First-principles data

When an In atom (bonded to 5 O; 3.34 Å from the defect) at interstitial H (charge -1; as H on metal; nearest metals Ga at 1.7 Å, Zn at 1.8 Å, Ga at 2.5 Å, In at 2.9 Å and In at 3.2 Å) in a-InGaZnO₄ cooled at a rate of 3 × 10¹² K/s is calculated with LAK on r2SCAN geometries (remark: such values missed their lab check, which had only other elements; a learned potential made the glass; usually not the lowest form at this charge), the ¹¹⁵In quadrupole coupling C_Q (eQV_zz/h) is 333 MHz.